formula, case, theory, remark, "O 1s binding energy shift in the initial-state approximation, relative to the O mean in the pristine film [eV]", "initial-state contribution to the O 1s binding energy shift, referenced to the same atom with no defect present [eV]"
amorphous InGaZnO4 of low density (4.75 g/cm³), "O atom (bonded to 2 In and 1 Ga; 3.12 Å from the defect) at an O vacancy (charge 0; the missing O was bonded to 1 In, 1 Ga and 1 Zn; nearest metals In at 1.7 Å, Ga at 1.7 Å, Zn at 2.4 Å, Ga at 3.0 Å and Zn at 3.7 Å)", r²SCAN, not checked against measurements; a learned potential made the glass; with the core hole its sign may differ, -0.13, -0.01